{"compound": "the aqueous oxidation of the Si-Ge bond of Si(GeH3)2(OH)-GeH3 (a cluster model of SiGe) by peracetic acid", "system": "3 further explicit waters, etchant at 1 mol/L, multistep oxidation", "method": "ωB97M-V/SMD//B3LYP-D4", "remark": "this method missed its lab check; the change with temperature is unreliable; ωB97M-V's barriers for Ge and SiGe are far above those from measured etch rates", "effective activation Gibbs energy at 80 °C (maximum rise above the lowest preceding minimum, reactants included) [kJ/mol]": 99.5, "log₁₀(k_TST/s⁻¹) per bond (80 °C, [etchant] = 1 M)": -1.9}
{"compound": "aqueous cleavage of the Si-O bond of Si(CH3)3-OSi(OH)3 (a cluster model of a silylated oxide or low-k film) by acetic acid", "system": "explicit solvation by 3 further H2O, 1 mol dm⁻³ etchant, by an associative mechanism", "method": "ωB97M-V/SMD//B3LYP-D4", "remark": "this method missed its lab check; the change with temperature is unreliable", "effective activation Gibbs energy at 80 °C (maximum rise above the lowest preceding minimum, reactants included) [kJ/mol]": 129.1, "log₁₀(k_TST/s⁻¹) per bond (80 °C, [etchant] = 1 M)": -6.2}
{"compound": "Ge-H bond cleavage in Ge(SiH3)(OH)2-H (a cluster model of SiGe) by F⁻ in aqueous solution", "system": "explicit solvation by 3 further H2O, 1 mol dm⁻³ etchant, by an associative mechanism", "method": "ωB97M-V/SMD//B3LYP-D4", "remark": "this method missed its lab check; the change with temperature is unreliable; ωB97M-V's barriers for Ge and SiGe are far above those from measured etch rates", "effective activation Gibbs energy at 80 °C (maximum rise above the lowest preceding minimum, reactants included) [kJ/mol]": 144.9, "log₁₀(k_TST/s⁻¹) per bond (80 °C, [etchant] = 1 M)": -8.6}
{"compound": "cleavage of the Ge–Sn bond by aqueous OH⁻ in the Ge(OH)3-SnH3 cluster model of GeSn", "system": "explicit solvation by 3 further H2O, 1 mol dm⁻³ etchant, by an associative mechanism", "method": "ωB97M-V/SMD//B3LYP-D4", "remark": "this method missed its lab check; the change with temperature is unreliable", "effective activation Gibbs energy at 80 °C (maximum rise above the lowest preceding minimum, reactants included) [kJ/mol]": 87.3, "log₁₀(k_TST/s⁻¹) per bond (80 °C, [etchant] = 1 M)": 0.0}
{"compound": "H3PO4-induced splitting of Sn(OH)3-OSn(OH)3 (SnO2 model cluster) at its Sn–O bond under aqueous conditions", "system": "1 M etchant, 3 more waters treated explicitly, bond from the metal to the incoming group forms first", "method": "ωB97M-V/SMD//B3LYP-D4", "remark": "this method missed its lab check; the change with temperature is unreliable; rough, as its top isn't a saddle; the metal has fewer neighbors than in many solids, so may react far more easily than its film; the metal may hold too few waters; ωB97M-V's barriers on metals are below measured ones; forms with a further bridge, which can be much lower, were left out", "effective activation Gibbs energy at 80 °C (maximum rise above the lowest preceding minimum, reactants included) [kJ/mol]": 50.0, "log₁₀(k_TST/s⁻¹) per bond (80 °C, [etchant] = 1 M)": 5.5, "effective activation Gibbs energy at 160 °C (maximum rise above the lowest preceding minimum, reactants included) [kJ/mol]": 51.5, "log₁₀(k_TST/s⁻¹) per bond (160 °C, [etchant] = 1 M)": 6.7}
{"compound": "H3O⁺-assisted cleavage of the Si–N bond of SiF3-NHSiH3 (a Si3N4 model cluster) by HF in water", "system": "microsolvated by 3 additional H2O, c(preassociated etchant) = 1 mol/L, associative path", "method": "ωB97M-V/SMD//B3LYP-D4", "remark": "this method missed its lab check; the change with temperature is unreliable; rough, as its top isn't a saddle; ωB97M-V's Si-N barriers are far below those from measured etch rates", "Gibbs free energy barrier at 80 °C (largest rise from the reactants or any preceding minimum, including off-path minima) [kJ/mol]": 52.2, "decadic logarithm of the Eyring–Polanyi rate per bond in s⁻¹ at 80 °C with the pre-formed etchant complex at 1 mol dm⁻³": 5.1}
{"compound": "the aqueous cleavage of the Sn-O bond of Sn(CH3)(OH)2-OSn(OH)2CH3 (a cluster model of a tin-oxo resist) by water (helped by NH3)", "system": "3 further explicit waters, etchant at 1 mol/L, hydrolysis", "method": "ωB97M-V/SMD//B3LYP-D4", "remark": "this method missed its lab check; the change with temperature is unreliable; rough, as its top isn't a saddle; the metal has fewer neighbors than in many solids, so may react far more easily than its film; the metal may hold too few waters; ωB97M-V's barriers on metals are below measured ones; forms with a further bridge, which can be much lower, were left out", "effective activation Gibbs energy at 80 °C (maximum rise above the lowest preceding minimum, reactants included) [kJ/mol]": 25.7, "log₁₀(k_TST/s⁻¹) per bond (80 °C, [etchant] = 1 M)": 9.1}
{"compound": "aqueous-phase scission of the Si-C linkage by OH⁻ in the SiF3-CH3 cluster representing an organosilicate low-κ dielectric", "system": "no further explicit waters, etchant at 1 mol/L, associative path", "method": "ωB97M-V/SMD//B3LYP-D4", "remark": "this method missed its lab check; the change with temperature is unreliable; with so few waters the separated reactants lie too high, so the etchant seems too reactive", "effective activation Gibbs energy at 80 °C (maximum rise above the lowest preceding minimum, reactants included) [kJ/mol]": 152.4, "log₁₀(k_TST/s⁻¹) per bond (80 °C, [etchant] = 1 M)": -9.7}
{"compound": "the aqueous cleavage of the Si-Si bond of SiH(GeH3)(SiH3)-SiH3 (a cluster model of SiGe) by F⁻", "system": "3 further explicit waters, etchant at 1 mol/L, associative path", "method": "ωB97M-V/SMD//B3LYP-D4", "remark": "this method missed its lab check; the change with temperature is unreliable", "effective activation Gibbs energy at 80 °C (maximum rise above the lowest preceding minimum, reactants included) [kJ/mol]": 121.2, "log₁₀(k_TST/s⁻¹) per bond (80 °C, [etchant] = 1 M)": -5.1}
{"compound": "aqueous cleavage of the Si-O bond of Si(OH)2-O in the ring Si(OH)2O(Si(OH)2O)3 (a cluster model of SiO2) by HF with H3O⁺", "system": "microsolvated by 3 additional H2O, c(preassociated etchant) = 1 mol/L, associative path", "method": "ωB97M-V/SMD//B3LYP-D4", "remark": "this method missed its lab check; the change with temperature is unreliable", "effective activation Gibbs energy at 80 °C (maximum rise above the lowest preceding minimum, reactants included) [kJ/mol]": 57.7, "decadic logarithm of the Eyring–Polanyi rate per bond in s⁻¹ at 80 °C with the pre-formed etchant complex at 1 mol dm⁻³": 4.3}
{"compound": "aqueous-phase hydrolysis of the Al-O linkage by water in the Al(OH)2(H2O)-OAl(OH)2(H2O) cluster representing Al2O3", "system": "model with 3 extra explicit waters, bond hydrolysis in pure water", "method": "ωB97M-V/SMD//B3LYP-D4", "remark": "this method missed its lab check; the change with temperature is unreliable; the metal has fewer neighbors than in many solids, so may react far more easily than its film; the metal may hold too few waters; ωB97M-V's barriers on metals are below measured ones; forms with a further bridge, which can be much lower, were left out", "effective activation Gibbs energy at 80 °C (maximum rise above the lowest preceding minimum, reactants included) [kJ/mol]": 36.9, "log10 of the per-bond transition state theory rate in s⁻¹ at 80 °C in pure H2O": 7.4, "effective activation Gibbs energy at 160 °C (maximum rise above the lowest preceding minimum, reactants included) [kJ/mol]": 51.1, "log10 of the per-bond transition state theory rate in s⁻¹ at 160 °C in pure H2O": 6.8}
{"compound": "cleavage of the Si–O bond by aqueous OH⁻ in the Si(OH)3-OSiH3 cluster model of SiO2", "system": "explicit solvation by 2 further H2O, 1 mol dm⁻³ etchant, by an associative mechanism", "method": "ωB97M-V/SMD//B3LYP-D4", "remark": "this method missed its lab check; the change with temperature is unreliable", "effective activation Gibbs energy at 80 °C (maximum rise above the lowest preceding minimum, reactants included) [kJ/mol]": 50.5, "log₁₀(k_TST/s⁻¹) per bond (80 °C, [etchant] = 1 M)": 5.4}
{"compound": "Si-N bond breaking in silicon nitride (modeled by the cluster Si(NH2)3-N(SiH3)2) by an aqueous etchant of HF plus H3PO4", "system": "microsolvated by 3 additional H2O, c(preassociated etchant) = 1 mol/L, associative path", "method": "ωB97M-V/SMD//B3LYP-D4", "remark": "this method missed its lab check; the change with temperature is unreliable; probably overstates the barrier, as another protonated group would leave first; ωB97M-V's Si-N barriers are far below those from measured etch rates", "Gibbs free energy barrier at 80 °C (largest rise from the reactants or any preceding minimum, including off-path minima) [kJ/mol]": 121.2, "decadic logarithm of the Eyring–Polanyi rate per bond in s⁻¹ at 80 °C with the pre-formed etchant complex at 1 mol dm⁻³": -5.1, "Gibbs free energy barrier at 160 °C (largest rise from the reactants or any preceding minimum, including off-path minima) [kJ/mol]": 121.2, "decadic logarithm of the Eyring–Polanyi rate per bond in s⁻¹ at 160 °C with the pre-formed etchant complex at 1 mol dm⁻³": -1.7}
{"compound": "Si–Si bond-breaking reaction of Si(SiH3)F2-SiH3, a cluster model for silicon, with HF plus HCl in water", "system": "microsolvated by 3 additional H2O, c(preassociated etchant) = 1 mol/L, associative path", "method": "ωB97M-V/SMD//B3LYP-D4", "remark": "this method missed its lab check; the change with temperature is unreliable", "effective activation Gibbs energy at 80 °C (maximum rise above the lowest preceding minimum, reactants included) [kJ/mol]": 114.8, "decadic logarithm of the Eyring–Polanyi rate per bond in s⁻¹ at 80 °C with the pre-formed etchant complex at 1 mol dm⁻³": -4.1}
{"compound": "the aqueous cleavage of the Si-Si bond of SiH(OSiH3)(SiH3)-SiH3 (a cluster model of silicon's native oxide) by HF2⁻", "system": "3 further explicit waters, etchant at 1 mol/L, associative path", "method": "ωB97M-V/SMD//B3LYP-D4", "remark": "this method missed its lab check; the change with temperature is unreliable; rough, as its top isn't a saddle", "effective activation Gibbs energy at 80 °C (maximum rise above the lowest preceding minimum, reactants included) [kJ/mol]": 87.6, "log₁₀(k_TST/s⁻¹) per bond (80 °C, [etchant] = 1 M)": -0.1}
{"compound": "aqueous cleavage of the B-N bond of B(OH)2-NHBH2 (a cluster model of boron nitride) by water", "system": "associative mechanism, in pure water, 3 extra water molecules treated explicitly", "method": "ωB97M-V/SMD//B3LYP-D4", "remark": "this method missed its lab check; the change with temperature is unreliable; a lower path may exist", "effective activation Gibbs energy at 80 °C (maximum rise above the lowest preceding minimum, reactants included) [kJ/mol]": 115.4, "log10 of the per-bond transition state theory rate in s⁻¹ at 80 °C in pure H2O": -4.2, "effective activation Gibbs energy at 160 °C (maximum rise above the lowest preceding minimum, reactants included) [kJ/mol]": 128.7, "log10 of the per-bond transition state theory rate in s⁻¹ at 160 °C in pure H2O": -2.6}
{"compound": "aqueous cleavage of the Zn-O bond of Zn(OH)(H2O)2-OIn(OH)2(H2O) (a cluster model of an oxide of In, Ga, Zn or Sn, such as IGZO or ITO) by acid hydrolysis with H3O⁺", "system": "microsolvated by 3 additional H2O, c(etchant) = 1 mol/L, bond hydrolysis", "method": "ωB97M-V/SMD//B3LYP-D4", "remark": "this method missed its lab check; the change with temperature is unreliable; the metal has fewer neighbors than in many solids, so may react far more easily than its film; the metal may hold too few waters; ωB97M-V's barriers on metals are below measured ones; forms with a further bridge, which can be much lower, were left out", "effective activation Gibbs energy at 80 °C (maximum rise above the lowest preceding minimum, reactants included) [kJ/mol]": 33.3, "log₁₀(k_TST/s⁻¹) per bond (80 °C, [etchant] = 1 M)": 7.9, "effective activation Gibbs energy at 160 °C (maximum rise above the lowest preceding minimum, reactants included) [kJ/mol]": 35.4, "log₁₀(k_TST/s⁻¹) per bond (160 °C, [etchant] = 1 M)": 8.7}
{"compound": "the aqueous cleavage of the Si-N bond of Si(NH2)3-NH2 (a cluster model of silicon nitride) by acetic acid", "system": "3 further explicit waters, etchant at 1 mol/L, associative path", "method": "ωB97M-V/SMD//B3LYP-D4", "remark": "this method missed its lab check; the change with temperature is unreliable; ωB97M-V's Si-N barriers are far below those from measured etch rates", "effective activation Gibbs energy at 80 °C (maximum rise above the lowest preceding minimum, reactants included) [kJ/mol]": 33.9, "log₁₀(k_TST/s⁻¹) per bond (80 °C, [etchant] = 1 M)": 7.9}
{"compound": "the aqueous cleavage of the W-O bond of WO2(OH)-OWO2OH (a cluster model of WO3) by NH3", "system": "3 further explicit waters, etchant at 1 mol/L, a path on which the metal first binds the new group", "method": "ωB97M-V/SMD//B3LYP-D4", "remark": "this method missed its lab check; the change with temperature is unreliable; the metal has fewer neighbors than in many solids, so may react far more easily than its film; the metal may hold too few waters; ωB97M-V's barriers on metals are below measured ones; forms with a further bridge, which can be much lower, were left out", "effective activation Gibbs energy at 80 °C (maximum rise above the lowest preceding minimum, reactants included) [kJ/mol]": 69.3, "log₁₀(k_TST/s⁻¹) per bond (80 °C, [etchant] = 1 M)": 2.6}
{"compound": "the aqueous cleavage of the Si-O bond of Si(OH)2-O in the ring Si(OH)2O(Si(OH)2O)3 (a cluster model of SiO2) by OH⁻", "system": "3 further explicit waters, etchant at 1 mol/L, associative path", "method": "ωB97M-V/SMD//B3LYP-D4", "remark": "this method missed its lab check; the change with temperature is unreliable", "effective activation Gibbs energy at 80 °C (maximum rise above the lowest preceding minimum, reactants included) [kJ/mol]": 52.5, "log₁₀(k_TST/s⁻¹) per bond (80 °C, [etchant] = 1 M)": 5.1}
{"compound": "cleavage of the Hf–O bond by aqueous OH⁻ in the Hf(OH)2F-OHf(OH)3 cluster model of HfO2", "system": "microsolvated by 3 additional H2O, c(etchant) = 1 mol/L, bond hydrolysis", "method": "ωB97M-V/SMD//B3LYP-D4", "remark": "this method missed its lab check; the change with temperature is unreliable; the metal has fewer neighbors than in many solids, so may react far more easily than its film; the metal may hold too few waters; ωB97M-V's barriers on metals are below measured ones; forms with a further bridge, which can be much lower, were left out", "effective activation Gibbs energy at 80 °C (maximum rise above the lowest preceding minimum, reactants included) [kJ/mol]": 57.7, "log₁₀(k_TST/s⁻¹) per bond (80 °C, [etchant] = 1 M)": 4.3}
{"compound": "In-O cleavage by H3PO4(aq) in a model of In silicate (cluster: [In(OH)3-OSi(OH)3]⁻)", "system": "1 M etchant, 3 more waters treated explicitly, bond from the metal to the incoming group forms first", "method": "ωB97M-V/SMD//B3LYP-D4", "remark": "this method missed its lab check; the change with temperature is unreliable; the metal has fewer neighbors than in many solids, so may react far more easily than its film; the metal may hold too few waters; ωB97M-V's barriers on metals are below measured ones; forms with a further bridge, which can be much lower, were left out", "Gibbs free energy barrier at 80 °C (largest rise from the reactants or any preceding minimum, including off-path minima) [kJ/mol]": 39.7, "log₁₀(k_TST/s⁻¹) per bond (80 °C, [etchant] = 1 M)": 7.0, "Gibbs free energy barrier at 160 °C (largest rise from the reactants or any preceding minimum, including off-path minima) [kJ/mol]": 40.9, "log₁₀(k_TST/s⁻¹) per bond (160 °C, [etchant] = 1 M)": 8.0}
{"compound": "aqueous-phase reaction of HF and H3O⁺ with the Si cluster model Si(SiH3)(OH)2-SiH3 that breaks the Si–Si bond", "system": "microsolvated by 3 additional H2O, c(preassociated etchant) = 1 mol/L, associative path", "method": "ωB97M-V/SMD//B3LYP-D4", "remark": "this method missed its lab check; the change with temperature is unreliable", "effective activation Gibbs energy at 80 °C (maximum rise above the lowest preceding minimum, reactants included) [kJ/mol]": 98.2, "decadic logarithm of the Eyring–Polanyi rate per bond in s⁻¹ at 80 °C with the pre-formed etchant complex at 1 mol dm⁻³": -1.7}
{"compound": "NH2OH-induced Zr-O bond rupture in the Zr(OH)3-OZr(OH)3 cluster model of ZrO2 in aqueous media with the reagent's O as the donor atom", "system": "3 additional explicit water molecules, 1 M etchant, direct pathway without adduct formation", "method": "ωB97M-V/SMD//B3LYP-D4", "remark": "this method missed its lab check; the change with temperature is unreliable; the metal has fewer neighbors than in many solids, so may react far more easily than its film; the metal may hold too few waters; ωB97M-V's barriers on metals are below measured ones; forms with a further bridge, which can be much lower, were left out", "effective activation Gibbs energy at 80 °C (maximum rise above the lowest preceding minimum, reactants included) [kJ/mol]": 51.2, "log₁₀(k_TST/s⁻¹) per bond (80 °C, [etchant] = 1 M)": 5.3}
{"compound": "hydrolytic Si–N scission mediated by aqueous H3PO4 in a SiF3-NH2 cluster representing silicon nitride", "system": "explicit solvation by 3 further H2O, 1 mol dm⁻³ etchant, by an associative mechanism", "method": "ωB97M-V/SMD//B3LYP-D4", "remark": "this method missed its lab check; the change with temperature is unreliable; ωB97M-V's Si-N barriers are far below those from measured etch rates", "Gibbs free energy barrier at 80 °C (largest rise from the reactants or any preceding minimum, including off-path minima) [kJ/mol]": 65.3, "log₁₀(k_TST/s⁻¹) per bond (80 °C, [etchant] = 1 M)": 3.2, "Gibbs free energy barrier at 160 °C (largest rise from the reactants or any preceding minimum, including off-path minima) [kJ/mol]": 64.1, "log₁₀(k_TST/s⁻¹) per bond (160 °C, [etchant] = 1 M)": 5.2}
{"compound": "aqueous cleavage of the B-N bond of B(OH)2-NHB(NH2)2 (a cluster model of boron nitride) by water", "system": "associative mechanism, in pure water, 3 extra water molecules treated explicitly", "method": "ωB97M-V/SMD//B3LYP-D4", "remark": "this method missed its lab check; the change with temperature is unreliable", "effective activation Gibbs energy at 80 °C (maximum rise above the lowest preceding minimum, reactants included) [kJ/mol]": 101.5, "log10 of the per-bond transition state theory rate in s⁻¹ at 80 °C in pure H2O": -2.1, "effective activation Gibbs energy at 160 °C (maximum rise above the lowest preceding minimum, reactants included) [kJ/mol]": 117.1, "log10 of the per-bond transition state theory rate in s⁻¹ at 160 °C in pure H2O": -1.2}
{"compound": "aqueous cleavage of the Hf-N bond of Hf(NH2)3-NHHf(NH2)3 (a cluster model of a nitrogen-rich nitride of Hf) by HF", "system": "1 M etchant, 3 more waters treated explicitly, bond from the metal to the incoming group forms first", "method": "ωB97M-V/SMD//B3LYP-D4", "remark": "this method missed its lab check; the change with temperature is unreliable; the metal has fewer neighbors than in many solids, so may react far more easily than its film; the metal may hold too few waters; ωB97M-V's barriers on metals are below measured ones; forms with a further bridge, which can be much lower, were left out", "Gibbs free energy barrier at 80 °C (largest rise from the reactants or any preceding minimum, including off-path minima) [kJ/mol]": 48.6, "log₁₀(k_TST/s⁻¹) per bond (80 °C, [etchant] = 1 M)": 5.7}
{"compound": "the aqueous cleavage of the Ti-N bond of Ti(OH)3-NHTi(OH)3 (a cluster model of the oxidised surface of a nitride of Ti) by HCl", "system": "3 further explicit waters, etchant at 1 mol/L, its parts already together, a path on which the metal first binds the new group", "method": "ωB97M-V/SMD//B3LYP-D4", "remark": "this method missed its lab check; the change with temperature is unreliable; the metal has fewer neighbors than in many solids, so may react far more easily than its film; the metal may hold too few waters; ωB97M-V's barriers on metals are below measured ones; forms with a further bridge, which can be much lower, were left out", "effective activation Gibbs energy at 80 °C (maximum rise above the lowest preceding minimum, reactants included) [kJ/mol]": 16.9, "decadic logarithm of the Eyring–Polanyi rate per bond in s⁻¹ at 80 °C with the pre-formed etchant complex at 1 mol dm⁻³": 10.4}
{"compound": "the aqueous cleavage of the Ti-N bond of Ti(OH)3-NHTi(OH)3 (a cluster model of the oxidised surface of a nitride of Ti) by water", "system": "3 further explicit waters, in pure water, hydrolysis", "method": "ωB97M-V/SMD//B3LYP-D4", "remark": "this method missed its lab check; the change with temperature is unreliable; the metal has fewer neighbors than in many solids, so may react far more easily than its film; the metal may hold too few waters; ωB97M-V's barriers on metals are below measured ones; forms with a further bridge, which can be much lower, were left out", "effective activation Gibbs energy at 80 °C (maximum rise above the lowest preceding minimum, reactants included) [kJ/mol]": 17.6, "log10 of the per-bond transition state theory rate in s⁻¹ at 80 °C in pure H2O": 10.3, "effective activation Gibbs energy at 160 °C (maximum rise above the lowest preceding minimum, reactants included) [kJ/mol]": 25.4, "log10 of the per-bond transition state theory rate in s⁻¹ at 160 °C in pure H2O": 9.9}
{"compound": "Si–Si bond rupture in aqueous medium with HF as the etching species (silicon represented by the cluster SiH2(OH)–SiH(SiH3)2)", "system": "explicit solvation by 3 further H2O, 1 mol dm⁻³ etchant, by an associative mechanism", "method": "ωB97M-V/SMD//B3LYP-D4", "remark": "this method missed its lab check; the change with temperature is unreliable", "effective activation Gibbs energy at 80 °C (maximum rise above the lowest preceding minimum, reactants included) [kJ/mol]": 74.7, "log₁₀(k_TST/s⁻¹) per bond (80 °C, [etchant] = 1 M)": 1.8}
{"compound": "the aqueous cleavage of the Si-O bond of SiF2-O in the ring SiF2O(SiH2O)4 (a cluster model of SiO2) by water (helped by H3PO4)", "system": "3 further explicit waters, etchant at 1 mol/L, associative path", "method": "ωB97M-V/SMD//B3LYP-D4", "remark": "this method missed its lab check; the change with temperature is unreliable", "effective activation Gibbs energy at 80 °C (maximum rise above the lowest preceding minimum, reactants included) [kJ/mol]": 73.3, "log₁₀(k_TST/s⁻¹) per bond (80 °C, [etchant] = 1 M)": 2.0, "effective activation Gibbs energy at 160 °C (maximum rise above the lowest preceding minimum, reactants included) [kJ/mol]": 92.3, "log₁₀(k_TST/s⁻¹) per bond (160 °C, [etchant] = 1 M)": 1.8}
{"compound": "aqueous-phase hydrolysis of the Ge-O linkage by water in the GeCl3-OGeH3 cluster representing GeO2", "system": "associative mechanism, in pure water, 3 extra water molecules treated explicitly", "method": "ωB97M-V/SMD//B3LYP-D4", "remark": "this method missed its lab check; the change with temperature is unreliable; the vibrations don't confirm a saddle", "effective activation Gibbs energy at 80 °C (maximum rise above the lowest preceding minimum, reactants included) [kJ/mol]": 49.1, "log10 of the per-bond transition state theory rate in s⁻¹ at 80 °C in pure H2O": 5.6, "effective activation Gibbs energy at 160 °C (maximum rise above the lowest preceding minimum, reactants included) [kJ/mol]": 63.3, "log10 of the per-bond transition state theory rate in s⁻¹ at 160 °C in pure H2O": 5.3}